When vacancy-mediated migration of Bi in HfN (hafnium mononitride) [Fm-3m] (substituting for N, as a complex with a vacant N site) is calculated with optB86b-vdW on r2SCAN geometries (remark: not checked against measurements; activation energies built on it missed their lab check), the activation energy for migration in three dimensions is 3.19 eV and the highest saddle-point energy for solute jumps, relative to the most stable solute–vacancy pair is 3.00 eV.
When an isolated 2.94 nm thick (110) slab of MoSi2 (moly disilicide) [I4/mmm] (13 layers of atoms, upper face decorated with ordered hydrogen adatoms (5.6 nm⁻²), J ∥ [1-10], T = 300 K) is calculated with RPBE on rescaled r2SCAN geometries (remark: not checked against measurements), the conductance per unit width in the ballistic limit is 8.57 G₀/nm, the area-normalized ballistic conductance is 0.224 ×10¹⁵ S/m², the ballistic G/A as a fraction of the bulk value is 1.93, the bulk-normalized conductivity (CRTA, same τ as bulk) is 1.47 and the G_bal/G_bal,clean along the same crystal direction is 1.03.